First-principles data

Q: What does DFT-PBEsol give for ZnNi5 (space group Cmmm) (+3% uniaxial strain along [100])?
A: The magnetization M is 0.33 μB per atom.

Q: What does DFT-r2SCAN give for W2RuCo3 (space group R-3m) (on the lattice of Nb2RuCo3)?
A: The magnetization M is 0.91 μB per atom.

Q: What does DFT-PBEsol give for Co6Ru5Mn (space group Cmmm) (on the lattice of MnFe5Co6)?
A: The magnetization M is 0.05 μB per atom.

Task: estimate the HSEsol result for Co5Y2As2 (space group P4/mmm).
Answer: magnetization M 0.64 μB per atom

Task: estimate the DFT (LDA) result for Fe2WMoAs4 (space group Pm).
Answer: magnetization M 0.51 μB per atom

Task: estimate the DFT-PBEsol result for PbPu3 (space group P4mm).
Answer: magnetization M 0.00 μB per atom

Task: estimate the DFT (LDA) result for C12H12Br2Cl2CuN2 (space group P-1) (+1.5% biaxial strain in the (001) plane).
Answer: magnetization M 0.03 μB per atom

Q: What does MS-B86bl give for Bi2FeSrO6 (space group R3) (spins parallel)?
A: The magnetization M is 0.40 μB per atom.

Q: What does DFT-r2SCAN give for BiRh3Mn2 (space group P-3m1)?
A: The magnetization M is 1.67 μB per atom.

Task: estimate the MS0 result for Gd2NBi (space group P4/nmm).
Answer: magnetization M 3.50 μB per atom

Q: What does DFT-HSE06 give for Ru2CoSb (space group Fm-3m)?
A: The magnetization M is 0.55 μB per atom.

Q: What does DFT-r2SCAN give for Al3Co6Y2B (space group P-6m2) (-3% uniaxial strain along [0001]) (remark: doubtful)?
A: The magnetization M is 0.29 μB per atom.

Q: What does DFT-r2SCAN give for TaCrNi2O6 (space group R3)?
A: The magnetization M is 0.30 μB per atom.

Q: What does BEEF-vdW give for InCr4NiSe8 (space group F-43m) (remark: doubtful)?
A: The magnetization M is 0.78 μB per atom.

Q: What does DFT (LDA) give for VPt2Ge (space group I4/mmm) (remark: not the ground state)?
A: The magnetization M is 0.28 μB per atom.

Task: estimate the DFT-r2SCAN result for β-Co.
Answer: magnetization M 1.82 μB per atom
In experiments on it, the saturation moment per atom is 1.753 μB (fcc, 0 K).